First-principles data

Task: estimate the hybrid DFT (HSE06) result for ordered Zr2.5Ti0.5TaN (I4/mmm) (remark: doubtful: the cell and its end members may not have kept one structure).
Answer: energy relative to the composition-weighted average of Ti3TaN and Zr3TaN in their Pm-3m forms 17.68 meV atom⁻¹